Calculated properties

According to PBE, Ag1 Br2 Cu1(11-20) [P3m1] (t_film = 8.3 Å) has an electron affinity (EA) of 3.99 eV.
At the GFN1-xTB (tight binding) level, C2 Ge3 Si3 [P3m1] shows a density of electronic states g(E) within roughly 0.4 eV on either side of the Fermi level of 0.113 states/eV per atom.
At the MACE-MPA-0 (machine-learned potential) level, P substituting for S (site 1 of 3) in Cd5BeS3Se3 [P3m1] (1 in 12) shows a substitution energy E_sub of 1.38 eV.
At the MACE-MPA-0 (machine-learned potential) level, B2 Fe1 Ni1(100) [Pmn2_1] (t_film = 9.2 Å) shows a surface energy per unit area of 2.49 J/m^2.